| compound | symmetry | case | functional | cell volume per atom [Å³/atom] |
|---|---|---|---|---|
| AgHg | P4/nmm | - | DFT (PBEsol) | 19.1 |
| Tl3Hf4Zr2N4 | No. 194 | no spin | r2SCAN meta-GGA | 16.1 |
| Li16Zn8Al16Se39 | No. 1 | - | r2SCAN+rVV10 | 22.8 |
| Mg2Cu3Si | P63/mmc | - | r2SCAN meta-GGA | 14.0 |